Computed values

According to LDA, the (010) surface of Pd3Sb2 [Ibam] (10.9 Å film) has a work function Φ of 4.7 eV.

According to HISS, La4Zn3Ga(11-20) [R-3m] (5.2 Å film) has a work function Φ of 2.9 eV.